{"compound": "(111) surface of aluminum, initially bare, with 4.8 oxygen atoms added per square nanometer", "system": "recoil ejection of O from the surface, kick along the outward normal to the O atom, which has 3 O-Al bonds to the surface and lies 0.01 Å below the highest atom, 0.83 nm² cell at 0 K", "method": "r²SCAN", "remark": "this method missed its lab check on differences between elements' cohesive energies", "ΔE for removal of neutral O to infinity (all atoms frozen) [eV]": 7.83}
{"compound": "rearranged form of amorphous Si3N4 with NH2 and NH, then modified (added HCl: 3.4 per nm²)", "system": "recoil ejection of Cl from the surface, kick along the outward normal to the Cl atom, which has no covalent bonds to the surface and lies 1.36 Å below the highest atom, 1.16 nm² cell at 0 K", "method": "r²SCAN", "remark": "not checked against measurements; it's an ion on the surface but leaves neutral, so this includes moving an electron; a learned potential made the glass", "ΔE for removal of neutral Cl to infinity (all atoms frozen) [eV]": 5.31}
{"compound": "fluorinated α-Al2O3(0001) slab with 15.3 nm⁻² bridging F", "system": "recoil ejection of Al from the surface, kick along the outward normal to the Al atom, which has 6 Al-O bonds to the surface and lies 2.89 Å below the highest atom, 1.37 nm² cell at 0 K", "method": "r²SCAN", "remark": "not checked against measurements", "ΔE for removal of neutral Al to infinity (all atoms frozen) [eV]": 17.98}
{"compound": "silicon (111) terminated by hydrogen on each top silicon atom, then given 3.5 more hydrogen atoms per nm²", "system": "recoil ejection of H from the surface, kick along the outward normal to the H atom, which has 1 H-Si bond to the surface and is outermost, 1.15 nm² cell at 0 K", "method": "RPBE on r²SCAN geometries", "remark": "the same calculation in r2SCAN missed its lab check on differences between elements' cohesive energies", "ΔE for removal of neutral H to infinity (all atoms frozen) [eV]": 3.48}
{"compound": "initially bare Mo(110), then modified (added F: 10.7 per nm²)", "system": "recoil ejection of F from the surface, kick along the outward normal to the F atom, which has 2 F-Mo bonds to the surface and is outermost, 0.84 nm² cell at 0 K", "method": "RPBE on r²SCAN geometries", "remark": "the same calculation in r2SCAN missed its lab check on differences between elements' cohesive energies", "ΔE for removal of neutral F to infinity (all atoms frozen) [eV]": 4.72}
{"compound": "α-cristobalite SiO2(101) with 4.9 F per nm², then modified (added HF: 0.6 per nm²)", "system": "recoil ejection of H from the surface, kick along the outward normal to the H atom, which has 1 H-O bond to the surface and is outermost, 1.63 nm² cell at 0 K", "method": "PBEsol on r²SCAN geometries", "remark": "not checked against measurements", "ΔE for removal of neutral H to infinity (all atoms frozen) [eV]": 5.87}
{"compound": "TiN(100) partially O-substituted on the N sublattice at 8.4 per nm², initially bare", "system": "recoil ejection of TiO from the surface, kick along the outward normal to the group TiO as a whole with ligands that it shared with its neighbours, which has 2 Ti-N, 2 Ti-O and 4 O-Ti bonds to the surface and whose Ti lies 0.36 Å below the highest atom, 0.71 nm² cell at 0 K", "method": "r²SCAN+rVV10 on r²SCAN geometries", "remark": "not checked against measurements", "rigid separation energy of neutral TiO from the surface (no atoms relaxed) [eV]": 11.17}
{"compound": "m-HfO2(-111) (bare, then O exchanged for 2 Cl, 0.8/nm²)", "system": "recoil ejection of HfCl from the surface, kick along the outward normal to the group HfCl as a whole with ligands that it shared with its neighbours, which has 6 Hf-O and 1 Cl-Hf bonds to the surface and whose Hf lies 2.45 Å below the highest atom, 1.31 nm² cell at 0 K", "method": "HSE06 on r²SCAN geometries", "remark": "not checked against measurements", "rigid separation energy of neutral HfCl from the surface (no atoms relaxed) [eV]": 21.67}
{"compound": "bare (100)-oriented MgO surface", "system": "recoil ejection of O from the surface, kick 50° from the outward normal at a random open azimuth to the O atom, which has 5 O-Mg bonds to the surface and is outermost, 1.41 nm² cell at 0 K", "method": "RPBE on r²SCAN geometries", "remark": "not checked against measurements", "ΔE for removal of neutral O to infinity (all atoms frozen) [eV]": 8.68}
{"compound": "O-modified Ge(100) (0.8 O atoms/nm² added to the clean p(2×2) buckled-dimer surface)", "system": "recoil ejection of Ge from the surface, kick along the outward normal to the Ge atom, which has 2 Ge-Ge and 1 Ge-O bonds to the surface and lies 0.07 Å below the highest atom, 1.28 nm² cell at 0 K", "method": "RPBE on r²SCAN geometries", "remark": "the same calculation in r2SCAN missed its lab check on differences between elements' cohesive energies", "ΔE for removal of neutral Ge to infinity (all atoms frozen) [eV]": 4.83}